First-principles data

Calculations on the gas-phase reaction Sc(OiPr)3 → ScH(OiPr)2 + Me2CO with ωB97M(2)//PBE0-D3(BJ) (remark: not checked against measurements) yield a ΔH(298 K) of reaction of 230.7 kJ mol⁻¹.
Calculations on the gas-phase reaction CH3CHNCH3 → CH3CHN + CH3 with r2SCAN+rVV10//PBE0-D3(BJ) yield an enthalpy change for the reaction at 298 K of 282.9 kJ mol⁻¹.
Calculations on the gas-phase reaction ZnH(OtBu) → Zn + tBuOH with ωB97M(2)//PBE0-D3(BJ) (remark: not checked against measurements) yield a ΔH(298 K) of reaction of 33.5 kJ mol⁻¹.
With rev-vdW-DF2//PBE0-D3(BJ), we obtain for the gas-phase reaction RuOF4 → RuF4 + O (remark: not checked against measurements) an enthalpy change for the reaction at 298 K of 456.3 kJ mol⁻¹.